Calculated properties

* Cu3HfMn2 in P4/mmm, No. 123, in the HfMn2Zn3 lattice: DFT (PBEsol) average nearest-neighbor distance 2.617 Å, average distance from the Cu site to the atoms in its nearest-neighbour shell 2.794 Å
* CuPt12Re3 in P4/mmm, No. 123, sheared by +4.5% between the [001] and [100] axes: r2SCAN meta-GGA average nearest-neighbor distance 2.693 Å, shortest bond length from Pt to its first coordination sphere 2.671 Å, distance from Pt to its farthest first-shell neighbor 2.910 Å
* CrMoV8 in C2/m, No. 12, in the TaV8Mo lattice: r2SCAN meta-GGA average nearest-neighbor distance 2.590 Å, mean distance d_avg of the 8 nearest atoms from the Cr site 2.608 Å
* Ga3PAsSb in P3m1, +2% uniaxial strain along [0001], other dimensions held: r2SCAN meta-GGA average nearest-neighbor distance 2.463 Å, shortest bond length from Ga to its first coordination sphere 2.379 Å, distance from Ga to its farthest first-shell neighbor 2.693 Å
* CrCu2Se4 in I-42m, No. 121, ε = +2% along [001], all other strain components zero: r2SCAN+rVV10 average nearest-neighbor distance 2.294 Å, shortest bond length from Cu to its first coordination sphere 2.365 Å, distance from Cu to its farthest first-shell neighbor 2.365 Å
* Ga3Ni2Y2 in C2/m, No. 12, sheared by +3% between the [010] and [001] axes: r2SCAN meta-GGA average nearest-neighbor distance 2.555 Å, shortest bond length from Ni to its first coordination sphere 2.441 Å, distance from Ni to its farthest first-shell neighbor 3.009 Å
* Si2Te3 in P-31m, +0.75% shear strain between [1-100] and [11-20]: r2SCAN+rVV10 average nearest-neighbor distance 2.534 Å, shortest bond length from Si to its first coordination sphere 2.286 Å, distance from Si to its farthest first-shell neighbor 2.854 Å
* Se8TaTi2V in P-1, No. 2, in the TaVSn2Se8 lattice: r2SCAN+rVV10 average nearest-neighbor distance 2.584 Å, mean distance d_avg of the 6 nearest atoms from the Ti site 2.603 Å
* CaO3Zr in R-3c, No. 167, in the SrZrO3 lattice: HSE06 hybrid DFT average nearest-neighbor distance 2.175 Å, mean distance d_avg of the 3 nearest atoms from the Ca site 2.383 Å
* Hf2Se7Sr3 in I4/mmm, No. 139, in the Ba3Hf2Se7 lattice: HSE06 hybrid DFT average nearest-neighbor distance 2.791 Å, average distance from the Sr site to the atoms in its nearest-neighbour shell 3.570 Å
* BiInS2 in R-3m, No. 166, (0001) biaxial strain, ε_∥ = +2.4%, ε_⊥ = 0: r2SCAN meta-GGA average nearest-neighbor distance 2.679 Å, shortest bond length from Bi to its first coordination sphere 2.793 Å, distance from Bi to its farthest first-shell neighbor 2.793 Å
* Na2In2S3Te in C2, on the lattice of Ag2In2S3Te: DFT (PBEsol) average nearest-neighbor distance 2.521 Å, mean distance d_avg of the 4 nearest atoms from the Na site 2.719 Å
* Ca3MgMo4O16 in C2, No. 5, sheared by +1.5% between the [001] and [010] axes: r2SCAN meta-GGA average nearest-neighbor distance 1.885 Å, shortest bond length from Mo to its first coordination sphere 1.757 Å
* Nb4C5 in I4/m, on the lattice of Nb4N5: r2SCAN meta-GGA average nearest-neighbor distance 2.121 Å, average distance from the C site to the atoms in its nearest-neighbour shell 2.161 Å
* CoFeNiV in Pmmm, No. 47, in the VRuCoNi lattice: DFT (PBEsol) (remark: doubtful) average nearest-neighbor distance 2.507 Å, mean distance d_avg of the 12 nearest atoms from the Fe site 2.535 Å
* ZrCo2Ga in Fm-3m, on the lattice of ZrPd2Ga: DFT (PBEsol) average nearest-neighbor distance 2.757 Å, mean distance d_avg of the 8 nearest atoms from the Co site 2.757 Å